Computed values

compound & space group & system & theory & remark & Ta-N bond length (most elongated bond of this type) under a tensile strain of 42.5% [Å] & Ta-N bond length (most elongated bond of this type) under a tensile strain of 45% [Å] & Ta-N bond length (most elongated bond of this type) under a tensile strain of 47.5% [Å] & Ta-N bond length (most elongated bond of this type) under a tensile strain of 50% [Å] & Ta-N bond length (most elongated bond of this type) under a tensile strain of 52.5% [Å] & Ta-N bond length (most elongated bond of this type) under a tensile strain of 55% [Å] \\
\hline
tantalum nitride & Fm-3m, #225 & tensile loading in the [111] direction, uniaxial stress state & r²SCAN & in r2SCAN the structure is unstable, or nearly so, even before it's strained & 2.444 & 2.467 & 2.490 & 2.513 & 2.536 & 2.559 \\